Q: What does MS2 give for Rb2FCl (space group P4/mmm)?
A: The electron band mass is 0.49 m_e.

Q: What does SCAN give for ordered Ga0.75Al0.25As (space group Pm) (+3% shear, axes [001] and [100])?
A: The electron band mass is 0.05 m_e.